Computed values

| formula | symmetry | system | method | remark | result | lab value |
|---|---|---|---|---|---|---|
| Ce3HfO8 | #15 | - | r2SCAN | - | shear modulus of elasticity 67 GPa; E 176 GPa | - |
| Nd3Ni2In2Sn5 | Cmmm | (110) surface, no spin | r2SCAN | - | surface formation energy 0.85 J/m2 | - |
| Y2AgSi3 | P6/mmm | (30-31) surface | r2SCAN | - | surface formation energy 1.26 J/m2 | - |
| VCoB8 | #18 | - | a learned potential, on a structure that the potential relaxed and DFT didn't | - | volume after relaxation with a machine-learning interatomic potential instead of DFT 7.44 A^3/atom; MLFF formation energy E_form of the MLFF-optimised structure without DFT re-optimisation -0.165 eV/atom; MLIP energy above competing phases (MLIP-relaxed structure, no DFT relaxation) 128 meV atom⁻¹ | - |
| Sc4Ir3Tl2 | #139 | (001) facet | r2SCAN | on (001), nearest to Tl | activation barrier E_a for dissociative adsorption of H2(g) calculated with the r2SCAN functional 1.13 eV; E_TS for H2 dissociation in r2SCAN 1.13 eV; dissociative chemisorption energy of H2 with fragments on neighbouring sites at the r²SCAN level 0.66 eV | - |
| Zn2GeTe4 | #121 | (100) facet | r²SCAN+rVV10 | - | surface formation energy 0.45 J/m2 | - |
| ordered Mg0.5Zn0.5BeSe2 | #7 | Li_{Be} center | the study of a defect (r²SCAN+rVV10, against HSE06's band edges, with one trapped carrier's self-interaction removed) | - | defect formation energy (DFE) with E_F at the center of the band gap, under defect-favoring growth conditions -0.27 eV | - |
| Hf3GeN2 | P63/mmc | - | r2SCAN | - | ΔH_f -1.44 eV/atom | - |
| AlOF (aluminum fluoride oxide) | #62 | - | r2SCAN | - | bulk elastic modulus 104 GPa | - |
| NiTe3 | #10 | - | r²SCAN+rVV10 | - | shear modulus of elasticity 22 GPa; E 57 GPa | - |
| BaGa4Se7 (BGSe) | #7 | - | r²SCAN+rVV10, without spin-orbit coupling, averaged at 300 K, over all directions | - | direction-averaged hole mass 0.95 mₑ | - |
| ordered Sn0.75Ge0.25S2 | #164 | - | r²SCAN+rVV10 | - | bulk elastic modulus 37 GPa | - |
| AgInTe2 (silver indium ditelluride) | #122 | - | r2SCAN | - | mass density 5.82 g/cm³; decomposition energy ΔE_d (compound minus competing phases) -37 meV atom⁻¹; cohesive energy (E_coh) 2.83 eV/atom | density 6.08 g/cm³ (chalcopyrite), cohesive energy 2.68 eV per atom (mass spectrometry) |
| TiRe3N2 | #194 | - | r2SCAN | - | bulk elastic modulus 375 GPa | - |
| Zr3N4 | I4132 | (100) surface | r2SCAN | on (100), C next to Zr, H to N | dissociative chemisorption energy of CH4 with fragments on neighbouring sites at the r²SCAN level 0.07 eV | - |
| Rh11PdIn20Ga4Te4 | #38 | (100) facet | r2SCAN | - | surface formation energy 0.94 J/m2 | - |